DFT results

According to DD-PBE0 on HSE06 geometries, Zr on La's site next to a vacancy of O in hexagonal La2O3 [P-3m1] (charge 0, spin 1/2, on the O site with 4 La at a mean 2.39 Å, about Cs symmetry, nucleus: La with 7 O at 2.36 to 2.69 Å, 5.85 Å from the atom with the most spin) (remark: hardly checked against measurements for such a metal; this charge is never the stable one; the orbital term is left out, and may be large; the isotropic part lacks core polarization) has a ¹³⁹La Fermi contact hyperfine coupling of 8.27 MHz and a lanthanum-139 axial hyperfine parameter b (with A∥ = a + 2b) of 1.22 MHz.